r²SCAN predicts that Bi substituting for Te (site 3 of 6) in MgCd2Te3 (P3m1) (1 in 18) has an a of 4.611 Å, a unit-cell parameter c of 22.72 Å, a ⟨dNN⟩ (dopant site, 4-fold coordination) of 2.853 Å and a lattice volume change on a per-atom basis of 0.329 %.